Calculated properties

MgPbO2 (space group P4/nmm), (100) surface, 6.0 Å film by HSE06@PBE => calculated direct band gap 2.650 eV
ordered GaP0.5Sb0.5(11-20) surface (space group R3m), 8.1 Å thick by DFT-LDA => calculated direct band gap 1.150 eV
SiMoN2H4 (space group Amm2) by GLLB-SC => calculated direct band gap 2.990 eV
SnSi2Ge3 (space group I-4m2), (100) surface, 4.0 Å film, hydrogen-capped by PBE0@PBE => calculated direct band gap 2.858 eV